DFT results

When Pd on Zr's site in monoclinic ZrO2 in P21/c (charge +1, spin 1/2, about C1 symmetry, nucleus: Zr with 7 O at 2.05 to 2.36 Å, 2.36 Å from the atom with the most spin) is calculated with r²SCAN on HSE06 geometries (remark: not checked against measurements; a lower, rearranged state exists), the ⁹¹Zr quadrupole coupling constant CQ is -41.0 MHz.